First-principles data

When YBCO (Ba2YCu3O7) is calculated with vdW-DF-cx, the longitudinal velocity of sound is 5.72 km s⁻¹, the S-wave velocity VS is 3.10 km s⁻¹ and the Debye temperature is 434 K. Measurements on it find a longitudinal speed of sound of 4.2 km/s (ceramic, 300 K), a transverse speed of sound of 2.6 km/s (ceramic, 300 K) and a Debye temperature of 440 K (specific heat).
We ran r2SCANh on fluorite-type terbium dioxide (4f electrons not frozen in the core) and found that its E_f is -3.30 eV per atom. In the lab, it shows a formation enthalpy of -972 kJ/mol, or -3.36 eV/atom (fluorite).
We ran vdW-DF-cx on Nb2CAs MAX phase (P63/mmc, no. 194) and found that its bulk elastic modulus is 220 GPa. Experimentally, Nb2CAs (P63/mmc) has a bulk modulus of 224 GPa (MAX phase).
When CdGdCsSe3 (Cmcm, no. 63) is calculated with LAK (remark: in its own antiferromagnetic order), the net magnetization is 0.00 Bohr magnetons per atom.
We ran G0W0@r2SCAN on perovskite yttrium orthoferrite (structure optimized with r2SCAN+U) and found that its calculated direct band gap is 2.93 eV. Measurements on it find a band gap of 2.58 eV.
When zirconia (ZrO2) (P42/nmc, no. 137) is calculated with B3LYP (remark: of the electrons alone, at long wavelengths), the refractive index is 2.18 and the double refraction is 0.129. Measurements on ZrO2 (phase not stated) find a size of the birefringence of 0.07. Measurements on ZrO2 (tetragonal, P42/nmc) find a refractive index of 2.05 (film, visible region, approximate).
We ran B3LYP on wolframite indium tantalate and found that its E_f is -2.58 eV per atom.
We ran HSEsol on In2Li2GeS6 (Cc, no. 9) and found that its calculated electronic band gap is 3.04 eV. When it is measured, the band gap is 3.45 eV.